Simulation summary

A nanosheet of SnO (+0.8% biaxial strain in its plane) was studied in MACE-MPA-0 (machine-learned potential) (remark: without LO-TO splitting), where its highest phonon wavenumber at q = 0 (without LO–TO splitting) equals 410 cm⁻¹.
InGaPAs in Pmm2 was studied in PET-OMat-S (machine-learned potential), where its incompressibility equals 59 GPa.